Relaxed structures from a DFT study of Pt at the Σ11 (113)[1-10] symmetric tilt grain boundary in fcc Ir

They can include metastable forms and reference structures, such as a clean host or a free molecule. Learned potentials proposed many of the starting structures, and made any amorphous part.

A slab (153 Ir and 1 Pt atoms), relaxed in r2SCAN with the first 21 atoms held:
154
Lattice="9.5158 -4.5086 0 0 9.0173 0 0 0 37.1" pbc="T T F"
Ir 2.036 0.199 17.839
Ir 4.755 0.199 17.839
Ir 7.474 0.199 17.839
Ir 0.677 4.708 17.839
Ir 3.396 4.707 17.839
Ir 6.114 4.707 17.839
Ir 8.833 4.707 17.839
Ir 7.474 -2.278 19.133
Ir 0.677 2.231 19.133
Ir 3.396 2.231 19.133
Ir 6.114 2.231 19.133
Ir 8.833 2.231 19.133
Ir 2.036 6.739 19.133
Ir 4.755 6.739 19.133
Ir 2.036 0.206 20.416
Ir 4.755 0.206 20.416
Ir 7.474 0.206 20.416
Ir 0.677 4.715 20.416
Ir 3.396 4.715 20.416
Ir 6.114 4.715 20.416
Ir 8.833 4.715 20.416
Pt 3.395 2.292 6.411
Ir 4.762 -2.203 6.483
Ir 7.472 -2.2 6.495
Ir 0.654 2.309 6.49
Ir 6.137 2.307 6.489
Ir 8.836 2.308 6.494
Ir 2.028 6.816 6.483
Ir 0.679 -0.174 7.396
Ir 3.393 -0.215 7.445
Ir 6.107 -0.175 7.395
Ir 8.82 -0.176 7.386
Ir 2.006 4.333 7.425
Ir 4.781 4.334 7.426
Ir 7.481 4.332 7.386
Ir 6.107 -2.701 8.665
Ir 8.833 -2.696 8.665
Ir 2.035 1.815 8.671
Ir 4.755 1.816 8.67
Ir 7.473 1.813 8.664
Ir 0.684 6.316 8.665
Ir 3.395 6.328 8.653
Ir 2.033 -0.617 9.797
Ir 4.759 -0.617 9.797
Ir 7.474 -0.621 9.794
Ir 0.674 3.89 9.795
Ir 3.396 3.893 9.778
Ir 6.119 3.89 9.795
Ir 8.835 3.888 9.794
Ir 7.471 -3.072 10.943
Ir 0.679 1.433 10.938
Ir 3.394 1.431 10.941
Ir 6.11 1.433 10.938
Ir 8.833 1.436 10.942
Ir 2.036 5.938 10.945
Ir 4.752 5.938 10.946
Ir 3.394 -1.027 12.099
Ir 6.113 -1.027 12.101
Ir 8.831 -1.025 12.098
Ir 2.036 3.483 12.099
Ir 4.753 3.482 12.098
Ir 7.473 3.483 12.098
Ir 0.676 7.99 12.101
Ir 8.836 -3.483 13.269
Ir 2.036 1.025 13.275
Ir 4.754 1.024 13.275
Ir 7.471 1.026 13.269
Ir 0.676 5.533 13.276
Ir 3.396 5.534 13.276
Ir 6.115 5.533 13.276
Ir 4.755 -1.438 14.426
Ir 7.474 -1.438 14.427
Ir 0.675 3.071 14.425
Ir 3.395 3.071 14.423
Ir 6.114 3.071 14.425
Ir 8.832 3.07 14.427
Ir 2.035 7.579 14.426
Ir 0.675 0.617 15.577
Ir 3.395 0.617 15.577
Ir 6.114 0.617 15.577
Ir 8.833 0.617 15.578
Ir 2.035 5.126 15.579
Ir 4.754 5.126 15.579
Ir 7.472 5.126 15.578
Ir 6.115 -1.841 16.788
Ir 8.834 -1.841 16.786
Ir 2.037 2.667 16.787
Ir 4.756 2.667 16.787
Ir 7.475 2.667 16.786
Ir 0.678 7.176 16.787
Ir 3.397 7.176 16.788
Ir 6.114 -1.836 21.468
Ir 8.833 -1.836 21.468
Ir 2.036 2.672 21.468
Ir 4.755 2.672 21.468
Ir 7.473 2.672 21.468
Ir 0.677 7.181 21.468
Ir 3.395 7.181 21.468
Ir 0.677 0.623 22.69
Ir 3.395 0.623 22.69
Ir 6.114 0.623 22.69
Ir 8.833 0.623 22.69
Ir 2.036 5.132 22.691
Ir 4.755 5.132 22.691
Ir 7.474 5.132 22.69
Ir 4.755 -1.432 23.815
Ir 7.474 -1.432 23.815
Ir 0.677 3.076 23.815
Ir 3.396 3.076 23.815
Ir 6.115 3.076 23.815
Ir 8.833 3.076 23.815
Ir 2.036 7.585 23.815
Ir 8.833 -3.48 25.004
Ir 2.036 1.029 25.004
Ir 4.755 1.029 25.004
Ir 7.474 1.029 25.004
Ir 0.677 5.537 25.004
Ir 3.396 5.537 25.004
Ir 6.114 5.537 25.004
Ir 3.394 -1.022 26.151
Ir 6.113 -1.022 26.151
Ir 8.832 -1.022 26.151
Ir 2.035 3.487 26.151
Ir 4.754 3.487 26.151
Ir 7.473 3.487 26.151
Ir 0.676 7.996 26.151
Ir 7.474 -3.069 27.312
Ir 0.677 1.44 27.312
Ir 3.396 1.44 27.311
Ir 6.115 1.44 27.312
Ir 8.834 1.44 27.311
Ir 2.037 5.949 27.312
Ir 4.755 5.949 27.312
Ir 2.037 -0.64 28.426
Ir 4.755 -0.64 28.426
Ir 7.474 -0.64 28.426
Ir 0.677 3.869 28.426
Ir 3.396 3.869 28.426
Ir 6.115 3.869 28.426
Ir 8.834 3.869 28.426
Ir 6.112 -2.63 29.716
Ir 8.831 -2.63 29.716
Ir 2.034 1.878 29.716
Ir 4.753 1.878 29.716
Ir 7.472 1.878 29.716
Ir 0.675 6.387 29.716
Ir 3.394 6.387 29.716
Ir 0.677 -0.146 30.603
Ir 3.396 -0.146 30.603
Ir 6.115 -0.146 30.603
Ir 8.833 -0.146 30.603
Ir 2.036 4.363 30.603
Ir 4.755 4.363 30.603
Ir 7.474 4.363 30.603

A slab (154 Ir and 1 Pt atoms), relaxed in r2SCAN with the first 21 atoms held:
155
Lattice="9.5158 -4.5086 0 0 9.0173 0 0 0 37.1" pbc="T T F"
Ir 2.036 0.199 17.839
Ir 4.755 0.199 17.839
Ir 7.474 0.199 17.839
Ir 0.677 4.708 17.839
Ir 3.396 4.707 17.839
Ir 6.114 4.707 17.839
Ir 8.833 4.707 17.839
Ir 7.474 -2.278 19.133
Ir 0.677 2.231 19.133
Ir 3.396 2.231 19.133
Ir 6.114 2.231 19.133
Ir 8.833 2.231 19.133
Ir 2.036 6.739 19.133
Ir 4.755 6.739 19.133
Ir 2.036 0.206 20.416
Ir 4.755 0.206 20.416
Ir 7.474 0.206 20.416
Ir 0.677 4.715 20.416
Ir 3.396 4.715 20.416
Ir 6.114 4.715 20.416
Ir 8.833 4.715 20.416
Pt 2.035 0.294 5.333
Ir 4.781 -2.224 6.476
Ir 7.473 -2.211 6.484
Ir 0.672 2.315 6.457
Ir 3.4 2.313 6.456
Ir 6.116 2.297 6.484
Ir 8.807 2.284 6.475
Ir 2.037 6.823 6.451
Ir 0.626 -0.206 7.45
Ir 6.132 -0.188 7.399
Ir 8.83 -0.19 7.38
Ir 2.033 4.341 7.401
Ir 4.752 4.317 7.382
Ir 7.452 4.322 7.4
Ir 3.442 -0.207 7.452
Ir 6.115 -2.695 8.662
Ir 8.836 -2.692 8.661
Ir 2.036 1.827 8.67
Ir 4.751 1.817 8.66
Ir 7.473 1.814 8.663
Ir 0.677 6.323 8.654
Ir 3.395 6.322 8.654
Ir 2.037 -0.618 9.807
Ir 4.753 -0.611 9.78
Ir 7.476 -0.619 9.799
Ir 0.677 3.896 9.785
Ir 3.397 3.896 9.785
Ir 6.114 3.889 9.8
Ir 8.837 3.897 9.781
Ir 7.474 -3.078 10.947
Ir 0.677 1.435 10.943
Ir 3.392 1.435 10.944
Ir 6.111 1.431 10.946
Ir 8.828 1.434 10.94
Ir 2.035 5.941 10.941
Ir 4.759 5.944 10.94
Ir 3.401 -1.025 12.099
Ir 6.122 -1.029 12.109
Ir 8.833 -1.025 12.097
Ir 2.035 3.485 12.096
Ir 4.753 3.484 12.097
Ir 7.464 3.48 12.109
Ir 0.67 7.992 12.099
Ir 8.834 -3.485 13.275
Ir 2.036 1.026 13.274
Ir 4.754 1.024 13.274
Ir 7.474 1.025 13.272
Ir 0.677 5.535 13.273
Ir 3.395 5.535 13.273
Ir 6.114 5.533 13.273
Ir 4.754 -1.438 14.425
Ir 7.477 -1.44 14.433
Ir 0.678 3.072 14.425
Ir 3.393 3.071 14.425
Ir 6.11 3.069 14.433
Ir 8.832 3.071 14.426
Ir 2.036 7.58 14.423
Ir 0.675 0.617 15.577
Ir 3.395 0.618 15.576
Ir 6.115 0.616 15.58
Ir 8.833 0.618 15.577
Ir 2.036 5.127 15.578
Ir 4.753 5.128 15.577
Ir 7.472 5.125 15.58
Ir 6.115 -1.841 16.788
Ir 8.834 -1.841 16.784
Ir 2.037 2.666 16.789
Ir 4.757 2.668 16.784
Ir 7.475 2.667 16.787
Ir 0.679 7.176 16.787
Ir 3.396 7.176 16.788
Ir 6.114 -1.836 21.468
Ir 8.833 -1.836 21.468
Ir 2.036 2.673 21.469
Ir 4.755 2.672 21.468
Ir 7.473 2.672 21.468
Ir 0.677 7.181 21.468
Ir 3.395 7.181 21.468
Ir 0.677 0.623 22.69
Ir 3.395 0.623 22.69
Ir 6.114 0.623 22.69
Ir 8.833 0.623 22.69
Ir 2.036 5.132 22.69
Ir 4.755 5.132 22.69
Ir 7.474 5.132 22.69
Ir 4.755 -1.432 23.815
Ir 7.474 -1.432 23.815
Ir 0.677 3.077 23.815
Ir 3.396 3.077 23.815
Ir 6.115 3.077 23.815
Ir 8.833 3.077 23.815
Ir 2.036 7.585 23.815
Ir 8.833 -3.48 25.004
Ir 2.036 1.029 25.004
Ir 4.755 1.029 25.004
Ir 7.474 1.029 25.004
Ir 0.677 5.538 25.004
Ir 3.396 5.538 25.004
Ir 6.114 5.538 25.004
Ir 8.832 -1.021 26.15
Ir 4.754 3.487 26.15
Ir 3.394 -1.021 26.15
Ir 6.113 -1.021 26.15
Ir 2.035 3.487 26.15
Ir 7.473 3.487 26.15
Ir 0.676 7.996 26.15
Ir 7.474 -3.068 27.311
Ir 0.677 1.44 27.311
Ir 3.396 1.44 27.311
Ir 6.115 1.44 27.311
Ir 8.834 1.44 27.311
Ir 2.037 5.949 27.311
Ir 4.755 5.949 27.311
Ir 2.036 -0.639 28.426
Ir 4.755 -0.639 28.426
Ir 7.474 -0.639 28.426
Ir 0.677 3.869 28.426
Ir 3.396 3.869 28.426
Ir 6.115 3.869 28.426
Ir 8.834 3.869 28.426
Ir 6.112 -2.629 29.716
Ir 8.831 -2.629 29.716
Ir 2.034 1.879 29.715
Ir 4.753 1.879 29.716
Ir 7.472 1.879 29.715
Ir 0.675 6.388 29.716
Ir 3.394 6.388 29.715
Ir 0.677 -0.145 30.602
Ir 3.396 -0.145 30.602
Ir 6.115 -0.145 30.602
Ir 8.833 -0.145 30.602
Ir 2.036 4.364 30.602
Ir 4.755 4.364 30.602
Ir 7.474 4.363 30.602

A slab (153 Ir and 1 Pt atoms), relaxed in r2SCAN with the first 21 atoms held:
154
Lattice="9.5158 -4.5086 0 0 9.0173 0 0 0 37.1" pbc="T T F"
Ir 2.036 0.199 17.839
Ir 4.755 0.199 17.839
Ir 7.474 0.199 17.839
Ir 0.677 4.708 17.839
Ir 3.396 4.707 17.839
Ir 6.114 4.707 17.839
Ir 8.833 4.707 17.839
Ir 7.474 -2.278 19.133
Ir 0.677 2.231 19.133
Ir 3.396 2.231 19.133
Ir 6.114 2.231 19.133
Ir 8.833 2.231 19.133
Ir 2.036 6.739 19.133
Ir 4.755 6.739 19.133
Ir 2.036 0.206 20.416
Ir 4.755 0.206 20.416
Ir 7.474 0.206 20.416
Ir 0.677 4.715 20.416
Ir 3.396 4.715 20.416
Ir 6.114 4.715 20.416
Ir 8.833 4.715 20.416
Ir 4.755 -2.203 6.493
Ir 7.473 -2.203 6.493
Ir 0.676 2.306 6.493
Ir 3.395 2.306 6.493
Ir 6.114 2.306 6.493
Ir 8.833 2.306 6.493
Ir 2.036 6.814 6.493
Ir 0.674 -0.181 7.389
Ir 3.393 -0.181 7.389
Ir 6.112 -0.181 7.389
Ir 8.83 -0.181 7.389
Ir 2.033 4.328 7.389
Ir 4.752 4.328 7.389
Ir 7.471 4.328 7.389
Ir 6.114 -2.697 8.666
Ir 8.833 -2.697 8.666
Ir 2.036 1.811 8.666
Ir 4.755 1.811 8.666
Ir 7.473 1.811 8.666
Ir 0.676 6.32 8.666
Ir 3.395 6.32 8.666
Ir 2.037 -0.617 9.792
Ir 4.756 -0.617 9.792
Ir 7.475 -0.617 9.792
Ir 0.678 3.891 9.792
Ir 3.397 3.891 9.792
Ir 6.115 3.891 9.792
Ir 8.834 3.891 9.792
Ir 7.472 -3.077 10.943
Ir 0.675 1.431 10.943
Ir 3.394 1.431 10.943
Ir 6.113 1.431 10.943
Ir 8.832 1.431 10.943
Ir 2.035 5.94 10.943
Ir 4.754 5.94 10.943
Ir 3.395 -1.028 12.098
Ir 6.113 -1.028 12.098
Ir 8.832 -1.028 12.098
Ir 2.035 3.481 12.098
Ir 4.754 3.481 12.098
Ir 7.473 3.481 12.098
Ir 0.676 7.989 12.098
Ir 8.833 -3.485 13.276
Ir 2.036 1.023 13.275
Ir 4.755 1.024 13.276
Ir 7.474 1.023 13.276
Ir 0.677 5.532 13.276
Ir 3.396 5.532 13.276
Ir 6.114 5.532 13.276
Ir 4.754 -1.439 14.425
Ir 7.473 -1.439 14.425
Ir 0.676 3.07 14.425
Ir 3.395 3.07 14.425
Ir 6.114 3.07 14.425
Ir 8.832 3.07 14.425
Ir 2.035 7.579 14.425
Ir 0.676 0.617 15.578
Ir 3.395 0.617 15.578
Ir 6.114 0.617 15.578
Ir 8.833 0.617 15.578
Ir 2.035 5.125 15.578
Ir 4.754 5.125 15.578
Ir 7.473 5.125 15.578
Ir 6.116 -1.842 16.788
Ir 8.834 -1.842 16.788
Ir 2.037 2.667 16.787
Ir 4.756 2.667 16.787
Ir 7.475 2.667 16.788
Ir 0.678 7.176 16.787
Ir 3.397 7.176 16.787
Ir 6.115 -1.836 21.469
Ir 8.833 -1.835 21.468
Ir 2.036 2.672 21.467
Ir 4.754 2.673 21.467
Ir 7.472 2.673 21.469
Ir 0.676 7.18 21.467
Ir 3.395 7.18 21.467
Ir 0.676 0.623 22.688
Ir 3.396 0.622 22.688
Ir 6.11 0.624 22.696
Ir 8.834 0.624 22.692
Ir 2.036 5.131 22.691
Ir 4.754 5.132 22.692
Ir 7.477 5.133 22.695
Ir 4.754 -1.434 23.814
Ir 7.474 -1.431 23.815
Ir 0.677 3.075 23.814
Ir 3.395 3.076 23.814
Ir 6.114 3.078 23.815
Ir 8.834 3.075 23.814
Ir 2.036 7.585 23.815
Ir 8.831 -3.48 25.002
Ir 2.036 1.028 25.001
Ir 4.757 1.029 25.002
Ir 7.476 1.031 25.003
Ir 0.677 5.536 25.005
Ir 3.395 5.536 25.005
Ir 6.112 5.54 25.003
Ir 3.393 -1.022 26.15
Ir 6.113 -1.023 26.153
Ir 8.832 -1.02 26.152
Ir 2.035 3.486 26.16
Ir 4.753 3.488 26.152
Ir 7.472 3.486 26.152
Ir 0.676 7.995 26.15
Ir 7.472 -3.067 27.306
Ir 0.672 1.436 27.291
Ir 3.4 1.436 27.293
Ir 6.116 1.441 27.306
Ir 8.84 1.436 27.313
Ir 4.748 5.945 27.314
Ir 2.036 5.952 27.318
Ir 2.036 -0.622 28.423
Ir 4.749 -0.633 28.422
Ir 7.477 -0.643 28.424
Ir 0.677 3.87 28.435
Ir 3.395 3.871 28.435
Ir 6.111 3.866 28.424
Ir 8.839 3.876 28.421
Ir 6.122 -2.633 29.712
Ir 8.815 -2.637 29.72
Ir 4.768 1.872 29.718
Ir 7.461 1.875 29.711
Ir 0.658 6.41 29.737
Ir 3.407 6.409 29.735
Pt 2.034 1.92 29.846
Ir 0.666 -0.17 30.613
Ir 3.405 -0.169 30.613
Ir 6.118 -0.158 30.602
Ir 8.835 -0.138 30.599
Ir 2.036 4.431 30.611
Ir 4.752 4.37 30.599
Ir 7.469 4.351 30.602
